DFT results

Cr2Ir3B5 [No. 44], neutral Ir_Cr defect, 50-atom simulation cell by TASK → density of states within about 0.4 eV of the Fermi level 0.457 states/eV per atom
In5Sn3 [P4/mmm], Pb substituting for Sn (site 1 of 2), 16.7% Pb by HSE06 → density of states within about 0.4 eV of the Fermi level 0.440 states/eV per atom
MgPt2Si2 [No. 12], neutral Pt_Mg defect, 30-atom simulation cell by HSE03 → density of states within about 0.4 eV of the Fermi level 0.253 states/eV per atom
Sr2Au4AgZn3 [No. 115] by PBEsol → density of states within about 0.4 eV of the Fermi level 0.383 states/eV per atom
Pt5Pd [No. 123] by r2SCAN → density of states within about 0.4 eV of the Fermi level 1.532 states/eV per atom
Ba2CaMg3 [P4/mmm] by PBEsol+D3(BJ) → density of states within about 0.4 eV of the Fermi level 0.929 states/eV per atom
TiAu2Sn [No. 123], neutral Ti_Sn defect, 32-atom simulation cell by OFR2 → density of states within about 0.4 eV of the Fermi level 0.781 states/eV per atom
AlTe [No. 225] by PBEsol → density of states within about 0.4 eV of the Fermi level 0.416 states/eV per atom
TiTaV2Ge2 [No. 99], Sc_Ta defect, on 1 of 4 sublattice sites by r²SCAN+SOC → density of states within about 0.4 eV of the Fermi level 0.475 states/eV per atom
WRu3Ge4 [No. 146], neutral Ge_W defect, 32-atom simulation cell by PBEsol → density of states within about 0.4 eV of the Fermi level 0.565 states/eV per atom
Hf5Ga2C3 [No. 2], neutral v_Hf defect (site 3 of 3), 30-atom simulation cell by HSE06 → density of states within about 0.4 eV of the Fermi level 0.215 states/eV per atom
Ba6RhPd2Au [R3], Mn substituting for Rh, 1 in 4 by r2SCAN → density of states within about 0.4 eV of the Fermi level 0.631 states/eV per atom, spin polarisation near the Fermi level -5.81 %, net spin moment of the cell 4.794 μB, largest spin moment on one atom 4.284 μB
Ta4B3Sn [P63/mmc], neutral Ta vacancy (6-fold site), 48-atom cell by TM → density of states within about 0.4 eV of the Fermi level 0.295 states/eV per atom
NbS2, free-standing 2D crystal by GAM → density of states within about 0.4 eV of the Fermi level 0.539 states/eV per atom
PtPbAsO6 [No. 149], neutral Cu_i defect, 27-atom simulation cell by r²SCAN+rVV10 → density of states within about 0.4 eV of the Fermi level 0.257 states/eV per atom, spin polarisation near the Fermi level -26.44 %, net spin moment of the cell 0.897 μB, largest spin moment on one atom 0.431 μB
Cu3Au-type PtNi3, Sc_Ni defect, on 1 of 24 sublattice sites by PBEsol → density of states within about 0.4 eV of the Fermi level 1.483 states/eV per atom, spin polarisation near the Fermi level -47.03 %, largest spin moment on one atom 0.703 μB
Y3Te2S2 [No. 2], neutral v_Y defect (next to 3 S and 3 Te), 35-atom simulation cell by r2SCAN → density of states within about 0.4 eV of the Fermi level 0.173 states/eV per atom
TaWGeSi3 [No. 99], Zr_W defect, on 1 of 4 sublattice sites by r2SCAN → density of states within about 0.4 eV of the Fermi level 0.252 states/eV per atom
Mn2CoNi [I-4m2], Fe substituting for Mn (site 1 of 2), 1 in 16 by r2SCAN (remark: doubtful: it relaxed to a cell whose proportions differ from the given one's by over 8%) → density of states within about 0.4 eV of the Fermi level 0.692 states/eV per atom, spin polarisation near the Fermi level -40.99 %, net spin moment of the cell 76.86 μB, largest spin moment on one atom 3.676 μB
ScNi4Au [F-43m] by r2SCAN → density of states within about 0.4 eV of the Fermi level 0.985 states/eV per atom, shear modulus (Hill average) 87.83 GPa, Young's modulus (Hill average) 227.1 GPa, elastic constant C11 288.3 GPa, elastic constant C12 129.7 GPa, elastic constant C44 94.05 GPa
CoNb3S6 [No. 182], Sn_Co defect, on 1 of 4 sublattice sites by GFN1-xTB (tight binding) → density of states within about 0.4 eV of the Fermi level 0.943 states/eV per atom
V3Co5 [No. 65], neutral Co_V defect (next to 8 Co and 4 V), 32-atom simulation cell by PBEsol → density of states within about 0.4 eV of the Fermi level 1.106 states/eV per atom, spin polarisation near the Fermi level 0.35 %, largest spin moment on one atom 0.059 μB
MnAl6 [No. 63] by optB88-vdW → density of states within about 0.4 eV of the Fermi level 0.324 states/eV per atom
La3Cu [No. 62] by HISS → density of states within about 0.4 eV of the Fermi level 0.910 states/eV per atom
V2Pt9Au [No. 123], Co_Pt defect (site 4 of 4), on 1 of 18 sublattice sites by r2SCAN (remark: doubtful) → density of states within about 0.4 eV of the Fermi level 0.809 states/eV per atom, spin polarisation near the Fermi level -8.20 %, net spin moment of the cell 2.866 μB, largest spin moment on one atom 2.173 μB
Ti5Te4 [I4/m], Zr substituting for Ti (7-fold site), 1 in 15 by TM → density of states within about 0.4 eV of the Fermi level 0.885 states/eV per atom
MnCo2Sn [Fm-3m], Pt substituting for Sn, 1 in 8 by LDA → density of states within about 0.4 eV of the Fermi level 0.673 states/eV per atom, spin polarisation near the Fermi level 7.13 %, net spin moment of the cell 41.92 μB, largest spin moment on one atom 3.254 μB
Ca3Sc3ZnS8 [No. 166], P_S defect (6-fold site), on 1 of 16 sublattice sites by PBEsol → density of states within about 0.4 eV of the Fermi level 0.154 states/eV per atom
L12 Ni3Ge, Mo_Ge defect, with 25% molybdenum by WC → density of states within about 0.4 eV of the Fermi level 0.710 states/eV per atom
TaW3Se6Te2 [No. 25], Bi_W defect (site 2 of 3), on 1 of 6 sublattice sites by r²SCAN+rVV10 → density of states within about 0.4 eV of the Fermi level 0.374 states/eV per atom
TaMo3Se6Te2 [No. 1] by r2SCAN → density of states within about 0.4 eV of the Fermi level 0.364 states/eV per atom
rock-salt TiC [Fm-3m], Re substituting for Ti, 3.7% Re by rev-vdW-DF2 → density of states within about 0.4 eV of the Fermi level 0.217 states/eV per atom